First-principles data

the gas-phase protonolysis TS for GeCl3NH2 + NH3 → GeCl2(NH2)2 + HCl (singlet pathway) was studied in ωB97X-D3(BJ), where its bond-breaking Ge···Cl distance equals 3.18 Å, its MBO of the breaking Ge–Cl bond equals 0.20, its bond-breaking H···N distance equals 1.14 Å, its MBO of the breaking H–N bond equals 0.64, its Ge···N separation in the nascent bond equals 1.91 Å and its Mayer bond index for the forming Ge-N bond equals 0.84.